Computed values

r2SCAN+rVV10 predicts that CsS3V (P-1, #2) has a modulus of the vanadium nuclear quadrupole coupling e²Qq/h of 5.88 MHz and a position of the highest-frequency peak in the vanadium NQR spectrum of 1.22 MHz.
r2SCAN+rVV10 gives C11H18Cl2N4OPdS (P-1, #2) a modulus of the sulfur nuclear quadrupole coupling e²Qq/h of 32.8 MHz and a position of the highest-frequency peak in the sulfur NQR spectrum of 16.6 MHz.
r2SCAN+U gives NaO6Sr3U (R-3c, #167) a modulus of the strontium nuclear quadrupole coupling e²Qq/h of 26.0 MHz, a position of the highest-frequency peak in the strontium NQR spectrum of 4.02 MHz, an electric field gradient Vzz at O of -1.42 ×10²¹ V/m², an oxygen electric field gradient (EFG) asymmetry parameter of 0.41, a modulus of the oxygen nuclear quadrupole coupling e²Qq/h of 0.880 MHz and a position of the highest-frequency peak in the oxygen NQR spectrum of 0.256 MHz.
r2SCAN+U gives MnO6PaTi (C2/c, #15) a modulus of the titanium nuclear quadrupole coupling e²Qq/h of 33.0 MHz and a position of the highest-frequency peak in the titanium NQR spectrum of 6.97 MHz.
r2SCAN+U predicts that CsZn2PuBr8 (R-3) has a modulus of the zinc nuclear quadrupole coupling e²Qq/h of 12.6 MHz and a position of the highest-frequency peak in the zinc NQR spectrum of 3.77 MHz.
r2SCAN+rVV10 predicts that I6InK2Tl3 (C2/m, #12) has a modulus of the indium nuclear quadrupole coupling e²Qq/h of 0.722 MHz and a position of the highest-frequency peak in the indium NQR spectrum of 0.119 MHz.
r2SCAN+U gives H2MnO7P2 (C2/c, #15) a modulus of the hydrogen nuclear quadrupole coupling e²Qq/h of 0.166 MHz, a position of the highest-frequency peak in the hydrogen NQR spectrum of 0.130 MHz, an electric field gradient Vzz at P of -5.54 ×10²¹ V/m² and a phosphorus electric field gradient (EFG) asymmetry parameter of 0.83.
r2SCAN gives AlB2Zr2 (Cmmm, #65) a modulus of the aluminum nuclear quadrupole coupling e²Qq/h of 1.74 MHz, a position of the highest-frequency peak in the aluminum NQR spectrum of 0.492 MHz, an electric field gradient Vzz at B of 0.51 ×10²¹ V/m², a boron electric field gradient (EFG) asymmetry parameter of 0.08, a modulus of the boron nuclear quadrupole coupling e²Qq/h of 0.504 MHz and a position of the highest-frequency peak in the boron NQR spectrum of 0.252 MHz.
r2SCAN predicts that BiTi2 (I4/mmm, #139) has a modulus of the bismuth nuclear quadrupole coupling e²Qq/h of 13.6 MHz and a position of the highest-frequency peak in the bismuth NQR spectrum of 2.26 MHz.
r2SCAN predicts that As2CaPd4 (P4_2/mnm, #136) has a modulus of the arsenic nuclear quadrupole coupling e²Qq/h of 37.6 MHz and a position of the highest-frequency peak in the arsenic NQR spectrum of 21.6 MHz.
r2SCAN predicts that Ga2LaMgRh2 (P-3m1, #164) has a modulus of the magnesium nuclear quadrupole coupling e²Qq/h of 8.18 MHz, a position of the highest-frequency peak in the magnesium NQR spectrum of 2.45 MHz, an electric field gradient Vzz at Rh of 2.18 ×10²¹ V/m², a rhodium electric field gradient (EFG) asymmetry parameter of 0.00, an electric field gradient Vzz at Ga of 3.45 ×10²¹ V/m² and a gallium electric field gradient (EFG) asymmetry parameter of 0.00.
r2SCAN gives Sc2Rh5InGe2 (P4/mbm) a modulus of the indium nuclear quadrupole coupling e²Qq/h of 2.61 MHz, a position of the highest-frequency peak in the indium NQR spectrum of 0.435 MHz, an electric field gradient Vzz at Ge of -4.74 ×10²¹ V/m², a germanium electric field gradient (EFG) asymmetry parameter of 0.11, a modulus of the germanium nuclear quadrupole coupling e²Qq/h of 22.4 MHz and a position of the highest-frequency peak in the germanium NQR spectrum of 3.74 MHz.
r2SCAN+rVV10 gives C19H14IN (P-1) a modulus of the iodine nuclear quadrupole coupling e²Qq/h of 1787 MHz and a position of the highest-frequency peak in the iodine NQR spectrum of 534 MHz.
r2SCAN+rVV10 gives Br2I2PdRb2 (Pmm2, #25) a modulus of the bromine nuclear quadrupole coupling e²Qq/h of 240 MHz and a position of the highest-frequency peak in the bromine NQR spectrum of 121 MHz.
r2SCAN predicts that BaAu2Ga2Sn (P-3m1) has a modulus of the gallium nuclear quadrupole coupling e²Qq/h of 29.9 MHz, a position of the highest-frequency peak in the gallium NQR spectrum of 14.9 MHz, an electric field gradient Vzz at Sn of -2.87 ×10²¹ V/m² and a tin electric field gradient (EFG) asymmetry parameter of 0.00.
r2SCAN predicts that C2GaKO6 (R-3, #148) has a modulus of the gallium nuclear quadrupole coupling e²Qq/h of 3.98 MHz, a position of the highest-frequency peak in the gallium NQR spectrum of 1.99 MHz, an electric field gradient Vzz at C of 3.04 ×10²¹ V/m², a carbon electric field gradient (EFG) asymmetry parameter of 0.00, an electric field gradient Vzz at O of 13.1 ×10²¹ V/m² and an oxygen electric field gradient (EFG) asymmetry parameter of 0.97.
r2SCAN gives CoGa2Ta6 (P-62m, #189) a modulus of the gallium nuclear quadrupole coupling e²Qq/h of 22.3 MHz and a position of the highest-frequency peak in the gallium NQR spectrum of 11.1 MHz.
r2SCAN gives Na2O4PRb (I-42m, #121) a modulus of the sodium nuclear quadrupole coupling e²Qq/h of 4.11 MHz, a position of the highest-frequency peak in the sodium NQR spectrum of 2.05 MHz, an electric field gradient Vzz at P of -0.046 ×10²¹ V/m², a phosphorus electric field gradient (EFG) asymmetry parameter of 0.00, an electric field gradient Vzz at O of 8.24 ×10²¹ V/m² and an oxygen electric field gradient (EFG) asymmetry parameter of 0.05.
r2SCAN+rVV10 gives AsK2Mg2Sb (P4mm, #99) a modulus of the antimony nuclear quadrupole coupling e²Qq/h of 72.3 MHz, a position of the highest-frequency peak in the antimony NQR spectrum of 21.7 MHz, an electric field gradient Vzz at As of -1.42 ×10²¹ V/m², an arsenic electric field gradient (EFG) asymmetry parameter of 0.00, a modulus of the arsenic nuclear quadrupole coupling e²Qq/h of 10.7 MHz and a position of the highest-frequency peak in the arsenic NQR spectrum of 5.35 MHz.
r2SCAN gives TmCoGe (Pnma) a modulus of the germanium nuclear quadrupole coupling e²Qq/h of 19.4 MHz and a position of the highest-frequency peak in the germanium NQR spectrum of 3.12 MHz.
r2SCAN gives SrCaMg6 (Amm2) a modulus of the calcium nuclear quadrupole coupling e²Qq/h of 0.873 MHz and a position of the highest-frequency peak in the calcium NQR spectrum of 0.182 MHz.
r2SCAN predicts that BaCaIn2Sn2 (P-3m1) has a modulus of the calcium nuclear quadrupole coupling e²Qq/h of 0.703 MHz, a position of the highest-frequency peak in the calcium NQR spectrum of 0.151 MHz, an electric field gradient Vzz at In of 3.41 ×10²¹ V/m², an indium electric field gradient (EFG) asymmetry parameter of 0.00, a modulus of the indium nuclear quadrupole coupling e²Qq/h of 63.6 MHz and a position of the highest-frequency peak in the indium NQR spectrum of 10.6 MHz.
r2SCAN gives NSc2SnZr (P4/mmm, #123) a modulus of the zirconium nuclear quadrupole coupling e²Qq/h of 72.7 MHz, a position of the highest-frequency peak in the zirconium NQR spectrum of 21.8 MHz, an electric field gradient Vzz at Sn of 1.87 ×10²¹ V/m², a tin electric field gradient (EFG) asymmetry parameter of 0.00, an electric field gradient Vzz at N of -0.07 ×10²¹ V/m² and a nitrogen electric field gradient (EFG) asymmetry parameter of 0.00.
r2SCAN predicts that AsBa2Cu4Sb3 (P-4m2, #115) has a modulus of the arsenic nuclear quadrupole coupling e²Qq/h of 157 MHz and a position of the highest-frequency peak in the arsenic NQR spectrum of 78.7 MHz.